According to r²SCAN+rVV10 with independent particles and HSE06's gap, at 532 nm, hexagonal La2O2S (space group P-3m1) (gap: HSE06, wavelength: 532, thickness: 500) has a refractive index n at 532 nm (below the direct band gap) of 2.24 and a birefringence at 532 nm (if below the direct band gap) of 0.015.
At the r²SCAN with independent particles and HSE06's gap, at 532 nm level, delafossite AgAlO2 (space group R-3m) (gap: HSE06, wavelength: 532, thickness: 500) shows a refractive index n at 532 nm (below the direct band gap) of 2.34 and a birefringence at 532 nm (if below the direct band gap) of 0.130.